Calculated properties

compound	space group	theory	remark	formation energy [eV per atom]
Ti2VCN2	Immm	LDA	doubtful: it includes the strain energy of another functional's geometry	-1.55
Zn2Al3	Immm	optB88-vdW	doubtful: it includes the strain energy of another functional's geometry	0.05
SnGe5N8	I-4	PBEsol	-	-0.02
CsSrBr3	Cm	rev-vdW-DF2	doubtful	-2.27